Computed values

[r2SCAN meta-GGA] I4InNa2Tl (P2/m): theoretical direct band gap = 2.841 eV
[r²SCAN+D3(BJ)] As2Fr2Ga2O (C2/m): theoretical direct band gap = 1.266 eV